Computed values

Formula & Symmetry & System & Method & Remark & Result & experiment \\
\hline
Sn5Si7 & P3m1 & -0.8% biaxial strain in the (10-10) plane & PET-OMAD-S (machine-learned potential) & - & V/N 25 Å^3/atom & - \\
Ni5Zn4Si & P4/mmm & - & DFT (PBEsol) & - & N(E) within ~0.2 eV of E$_{F}$ 0.390 states/eV per atom & - \\
BiSbS$_{3}$ & - & sheet & r2SCAN meta-GGA & - & calculated energy gap 1.1 eV & - \\
inverse perovskite Ti$_{3}$InN & - & +0.75% [110] uniaxial strain & DFT (PBEsol) & without LO-TO splitting & highest optical phonon frequency at Γ 613 1/cm & - \\
RbGeBrI2 & Cm & +1.2% uniaxial strain along [001] & PBE0 & - & calculated energy gap 2.1 eV & - \\
PbHg$_{5}$S$_{3}$Se$_{3}$ & Cm & - & r²SCAN0 & - & calculated minimum direct band gap 1.560 eV & - \\
Ga$_{4}$Al$_{3}$N$_{7}$ & R3m & - & rSCAN & - & average electron effective mass 0.24 m₀ & - \\
PTO & Pm-3m & cell parameters taken from PbZrO$_{3}$ & r2SCAN meta-GGA & - & incompressibility 84 GPa & unstrained PbTiO3 (tetragonal perovskite, P4mm): bulk modulus = 85.7 GPa (X-ray diffraction) \\
PtMoTe4 & P-6m2 & -1% biaxial strain in the (0001) plane & rev-vdW-DF2 & doubtful & strain energy 1.238 meV/atom & - \\
r-BN & R3m & - & DFT (PBE) & doubtful: it includes the strain energy of another functional's geometry & enthalpy of formation -1.3 eV/atom & formation enthalpy = -247.6 kJ/mol (r-BN (rhombohedral), 298 K, derived from measured w-BN to r-BN transformation enthalpy, transformation enthalpy calorimetry) \\
Sn$_{3}$Se$_{2}$Te & P-3m1 & under biaxial strain of -1.5% in the (0001) plane & DFT (PBE) & - & strain energy 2.946 meV/atom; mean biaxial stress (tension positive) -1.079 GPa & - \\
InGaAsSb & Pmm2 & - & DFT (PBEsol) & - & D$_{calc}$ 5.573 g/cc; average nearest-neighbor distance 2.582 Å; cell length a 4.285 Å; lattice parameter b 4.323 Å; unit cell dimension c 6.132 Å; avg. NN distance at the As site (4 neighbors) 2.584 Å & - \\